Computed values

We ran r2SCAN+rVV10 on SiI4 adsorbed on α-cristobalite SiO2(101) with 4.9 single silanols per nm² (coverage 0.61 per nm², intact) and found that its shortest hydrogen bond (O-H···I, from the surface's H to the acceptor) is 2.70 Å and its largest change in I-Si bond length on adsorption is 0.022 Å.